tetragonal GaPSe4 (P-42c) by PET-OMat-S+D3(BJ) (machine-learned potential) (remark: doubtful: it relaxed to a cell whose proportions differ from the given one's by over 8%) → lowest q = 0 optical phonon frequency ν_opt (minus sign if imaginary) 55.51 1/cm
cubic OZn (F-43m), -2.4% uniaxial strain along [001] by Tersoff (force field) → lowest q = 0 optical phonon frequency ν_opt (minus sign if imaginary) 575.2 1/cm
monoclinic AlAs2Ga2InSb2 (Cm) by LDA → lowest q = 0 optical phonon frequency ν_opt (minus sign if imaginary) 45.25 1/cm
trigonal GeS2 (P3_121) by PBEsol → lowest q = 0 optical phonon frequency ν_opt (minus sign if imaginary) 49.97 1/cm
MgSc2SiO6 (I4/m) by MACE-MPA-0 (machine-learned potential) → lowest q = 0 optical phonon frequency ν_opt (minus sign if imaginary) -290.1 1/cm
trigonal Co2Ge2Sn (P-3m1) by HSE06 → lowest q = 0 optical phonon frequency ν_opt (minus sign if imaginary) 52.71 1/cm
hexagonal B2Ga (P6/mmm) by vdW-DF3-opt1 → lowest q = 0 optical phonon frequency ν_opt (minus sign if imaginary) 83.36 1/cm
monoclinic Ag2CdSe2SiTe2 (C2) by PBEsol → lowest q = 0 optical phonon frequency ν_opt (minus sign if imaginary) 27.39 1/cm